{"formula": "rhombohedral Ti8CN4", "sg": "R-3m", "case": "neutral Ti vacancy (V_{Ti}) (3-fold site), 26-atom cell", "xc": "HSE", "density of states within about 0.4 eV of the Fermi level [states/eV per atom]": 0.327}
{"formula": "monoclinic PtPdZn4 intermetallic", "sg": "C2/m", "case": "(100) surface, 8.1 Å film", "xc": "HISS", "remark": "doubtful: it includes the strain energy of another functional's geometry", "surface energy [J/m²]": 0.98}
{"formula": "monoclinic V2Mo5 intermetallic", "sg": "C2/m", "xc": "r²SCAN", "lattice constant a [Å]": 9.797, "lattice constant b [Å]": 3.105, "lattice constant c [Å]": 6.928, "density [g/cm³]": 9.257, "mean distance to the nearest neighbour [Å]": 2.676, "β of the conventional cell [°]": 98.01}
{"formula": "orthorhombic magnesium zinc oxide Mg3Zn4O7", "sg": "Imm2", "xc": "DD-r²SCANH", "calculated widest gap near the Fermi level [eV]": 4.712, "calculated gap between filled and empty levels [eV]": 4.712}
{"formula": "Ta2Rh2In", "case": "(001) film, about 8 Å thick (on the ordered crystal's own axes)", "xc": "PBEsol+SOC", "work function [eV]": 4.54}
{"formula": "tetragonal Nb2MoCu intermetallic", "sg": "P4/mmm", "case": "neutral Mo antisite on the Nb site (Mo_{Nb}), 32-atom cell, from the pure elements", "xc": "HSE", "remark": "doubtful: it includes the strain energy of another functional's geometry", "formation energy [eV]": 0.56}
{"formula": "rhombohedral tantalum niobium tungsten carbide Ta2NbWC4(11-20)", "sg": "R3m", "case": "7.8 Å film", "xc": "GGA-PBEsol", "work function [eV]": 4.25}
{"formula": "orthorhombic Pt4NiCu11 intermetallic", "sg": "Fmmm", "case": "neutral Cu vacancy (V_{Cu}) (site 4 of 5), 32-atom cell", "xc": "r²SCAN", "mean outward shift of the defect site's first shell of neighbours [Å]": -0.024, "largest shift of a host atom [Å]": 0.037}
{"formula": "monoclinic Y4SnPTe2", "sg": "P2/m", "case": "neutral Te vacancy (V_{Te}) (site 1 of 2), 32-atom cell, from the pure elements", "xc": "HSE", "remark": "doubtful: it includes the strain energy of another functional's geometry", "formation energy [eV]": 4.24}
{"formula": "trigonal titanium niobium aluminum carbide TiNb5Al2C4", "sg": "P3m1", "case": "Sn incorporated on the Nb sublattice (Sn_{Nb}) (site 2 of 5), 1 in 20", "xc": "HISS", "density of states within about 0.4 eV of the Fermi level [states/eV per atom]": 0.259}
{"formula": "Hf4NiAl", "sg": "I422", "xc": "r²SCAN", "density of states within about 0.4 eV of the Fermi level [states/eV per atom]": 1.045}
{"formula": "Sr2IrN2", "sg": "I4/mmm", "case": "neutral Ir vacancy, 25-atom cell", "xc": "r²SCAN", "mean outward shift of the defect site's first shell of neighbours [Å]": 0.328, "largest shift of a host atom [Å]": 0.328}